DFT results

When interstitial Fe (Fe(i)) in 4H-carborundum (4H polytype, neutral, 2 unpaired electrons, 1e20 defects/cm³, 300 K, relaxation-time approximation) is calculated with HSE06 (partly with r2SCAN force constants) + T-matrix and Boltzmann transport (remark: the same calculation in r2SCAN missed its lab check; leaves out scattering by the defect's spin or reorientation; from a small supercell, whose images affect the defect strongly), the frequency at which the cumulative κ_L reaches 50% of its total is 2.1 THz and the phonon mean free path at 50% cumulative thermal conductivity is 1500 nm.